Simulation summary

formula	symmetry	case	theory	workfunction [eV]	experiment
(210)-oriented InPd₂Dy₂ surface	P4/mbm	-	DFT (r2SCAN)	4.0	-
La5As4Br	I4/m	(310) surface	r²SCAN+rVV10	2.8	-
La3Cu4As4O2	I4/mmm	(107) surface	DFT (r2SCAN)	4.0	-
CeIrAl4Si2	P4/mmm	(001) surface	DFT (r2SCAN)	3.3	-
(021)-oriented LaGeH surface	Cmcm	-	DFT (r2SCAN)	4.0	-
(101)-oriented In₄As₃S surface	I4̄2m	-	r²SCAN+rVV10	4.2	-
(101)-oriented Al₅Ti₂Sc surface	I4/mmm	-	DFT (r2SCAN)	4.2	-
(130)-oriented Zn₂Ag₄Zr₃ surface	Cccm	-	r²SCAN+rVV10	4.8	-
(210)-oriented Ga₂Au₃Rb surface	Pnma	-	DFT (r2SCAN)	3.2	-
TaNiAl	Amm2	(120) surface	DFT (r2SCAN)	4.4	-
(112̄0)-oriented Al₃RuNb₂ surface	P6₃/mmc	-	DFT (r2SCAN)	4.2	-
(100)-oriented Nb₂Li₄O₅ surface	Cmmm	-	DFT (r2SCAN)	1.6	-
(011̄2)-oriented Sn₂AgSe₃ surface	P3̄m1	-	r²SCAN+rVV10	4.5	-
(151)-oriented Pb₃CdY₂ surface	Cmmm	-	DFT (r2SCAN)	3.6	-
(130)-oriented CdZr₃O surface	Cmcm	-	DFT (r2SCAN)	3.7	-
Nb3B4	Immm	(114) surface	DFT (r2SCAN)	3.8	Nb3B4 (Immm): work function = 3.89 eV (298 K)